Computed values

| formula | symmetry | theory | transverse speed of sound in a polycrystal [km/s] | elastic Debye temperature [K] |
|---|---|---|---|---|
| ordered Al0.5In0.5GaO3 | R3, no. 146 | r²SCAN | 3.942 | 607.4 |